Simulation summary

| formula | space group | functional | theoretical VBM–CBM gap [eV] |
|---|---|---|---|
| MnFe₂Ni | #156 | HSE | 0.00 |